Formula & Space group & System & expt. & Functional & Remark & Result \\
\hline
Y$_{5}$Ga$_{3}$(021) surface & No. 12 & terminated by Y over Y and Ga & - & r²SCAN & - & specific surface energy 1.1 J m⁻² \\
cristobalite-like GeSe2 & I-42d & interstitial H, in the growth that favours it most & - & r2SCAN+rVV10 with HSE06 band edges & - & formation energy with the Fermi level at midgap 1.52 eV \\
Sn(PF$_{6}$)F & No. 1 & Cl substituting for F, site 1a at 0.54 0.92 0.87, in the growth that favours it most & - & r2SCAN+rVV10 with HSE06 band edges & - & formation energy with the Fermi level at midgap 0.52 eV \\
HfP$_{2}$S$_{6}$ & No. 43 & P vacancy defect, in the growth that favours it most & - & r2SCAN+rVV10 with HSE06 band edges & - & E$_{form}$ at the VBM (q = +3) 1.76 eV; E$_{form}$ at the VBM (q = +2) 1.69 eV; E$_{form}$ at the VBM (q = +1) 0.80 eV; E$_{form}$ at the VBM (q = 0) 2.18 eV; E$_{form}$ at the VBM (q = -1) 3.89 eV \\
KOH (potassium hydroxide) & No. 14 & (11$\bar{2}$) slab, terminated by H over O, from the bulk band edges & - & HSE & - & electron affinity (EA) -0.4 eV \\
rock-salt calcium sulphide(210) surface & No. 225 & terminated by a half-occupied layer of CaS over CaS, from the bulk band edges & - & HSE & - & electron affinity (EA) 2.1 eV \\
Zn3TeS2 & Cc & interstitial H, in the growth that favours it most & - & r2SCAN with HSE06 band edges & - & E$_{form}$ at the VBM (q = +1) 0.68 eV; E$_{form}$ at the VBM (q = -1) 3.64 eV \\
Sr$_{4}$Hf$_{3}$SnO$_{12}$ & No. 2 & Hf vacancy defect, site 1b at 0 0 0.5 & - & r2SCAN with HSE06 band edges & - & ZPL (e⁻ capture at q = -3) 3.98 eV; E$_{rel}$ (e⁻ capture at q = -3) 1.15 eV; ⟨ħω⟩ (e⁻ capture, initial q = -3) 50 meV; lower-bound estimate of the Huang–Rhys parameter S for electron trapping in charge state -3 23.2; classical ΔE$_{b}$ for nonradiative electron capture at charge -3 1.73 eV; peak emission energy E$_{em}$ for electron capture at charge -3 (if radiative) 2.82 eV \\
ZnInGaO$_{4}$ (indium gallium zinc oxide) & No. 160 & Co substituting for Zn & - & r2SCAN with HSE06 band edges & - & (2+/+) level relative to the valence band maximum 0.79 eV; (2+/+) level's depth below the conduction band minimum 2.22 eV; (+/0) level relative to the valence band maximum 1.98 eV; (+/0) level's depth below the conduction band minimum 1.03 eV \\
alpha-quartz silicon dioxide & No. 154 & B substituting for Si adjacent to Mg substituting for Si & - & HSE & - & pairing energy (E$_{F}$ at midgap, isolated defects minus complex) -0.55 eV \\
Ga2Se3 & I41md & (101) surface, ending in half a plane of Ga over 3 Se, from the bulk band edges & - & r2SCAN+rVV10 & - & electron affinity (EA) 3.2 eV \\
Ge$_{3}$Si$_{13}$ & No. 1 & small hole polaron & - & r²SCAN & no self-trapped carrier was found & energy gain upon self-trapping 0.00 eV \\
Cu$_{2}$MoO$_{4}$(110) surface & No. 70 & terminated by O over Cu$_{2}$MoO$_{2}$, from the bulk band edges & - & r²SCAN & - & electron affinity (EA) 4.3 eV \\
zinc-blende gallium(III) nitride & No. 216 & C substituting for N & GaN (P63mc): defect level above the valence band 0.29 eV (film, for C, donor level of C on N site, p-type, DLTS); GaN (cubic, F-43m): defect level above the valence band 215 meV (film, for C, shallow acceptor, C on N site, temperature-dependent photoluminescence) & HSE & - & (+/0) level relative to the valence band maximum 0.15 eV; (+/0) level's depth below the conduction band minimum 2.86 eV; (0/-) level relative to the valence band maximum 1.08 eV; (0/-) level's depth below the conduction band minimum 1.92 eV \\
CuIr$_{2}$O$_{6}$ & No. 136 & neutral O vacancy defect, site 4f at 0.31 0.31 0, O-rich & - & r²SCAN & - & defect formation enthalpy ΔH$_{f}$ 2.9 eV \\
MgHgTe$_{2}$ & No. 122 & Li substituting for Hg & - & r2SCAN+rVV10 with HSE06 band edges & further charges may be stable & N$_{unpaired}$ (q = 0) 1; N$_{unpaired}$ (q = -1) 0.00 \\
Ba$_{3}$Nb$_{2}$O$_{2}$(PO$_{4}$)$_{4}$ & No. 2 & H in an interstitial position, in the growth that favours it most & - & r2SCAN with HSE06 band edges & - & E$_{form}$ at the VBM (q = +1) -2.38 eV; E$_{form}$ at the VBM (q = 0) 1.21 eV; E$_{form}$ at the VBM (q = -1) 5.79 eV \\
Mg$_{6}$Pd(111) surface & No. 63 & terminated by Mg over Mg and Mg & - & r²SCAN & - & directionally averaged tensile surface stress 0.5 N/m \\
Ti$_{4}$CO$_{5}$(100) surface & No. 12 & terminated by TiO$_{2}$ over Ti$_{2}$CO & - & r2SCAN+U & - & vacuum work function 3.2 eV \\
ReOF$_{4}$ (rhenium(VI) oxytetrafluoride) & No. 15 & (100) slab, terminated by a half-occupied layer of F over F, 2 F, Re, OF, Re and OF, from the bulk band edges & - & r2SCAN+rVV10 & - & ionisation energy 7.4 eV \\
NbAu$_{2}$ & No. 191 & neutral Nb vacancy defect, Nb-rich & - & r²SCAN & - & unrelaxed E$_{form}$ 1.93 eV; Δμ$_{tot}$ 0.0 μB \\
BiInTe2 & R3m & F on Te's site, site 3a at 0 0 0.59 & - & HSE & The perfect crystal gains by a distortion that a defect or a carrier set off in another calculation, so it is probably unstable at 0 K, and these numbers are for the undistorted form & (0/-) level relative to the valence band maximum 0.00 eV; (0/-) level's depth below the conduction band minimum 0.15 eV \\
PbSe (lead(II) selenide) & No. 63 & (131) slab, terminated by PbSe over PbSe & - & r2SCAN+rVV10 & - & directionally averaged tensile surface stress 0.3 N/m \\
YMgScSe$_{4}$(011) surface & No. 74 & terminated by a half-occupied layer of Y over Mg & - & r2SCAN+rVV10 & - & outward displacement of the outermost Y atoms relative to the slab centre -0.38 Å \\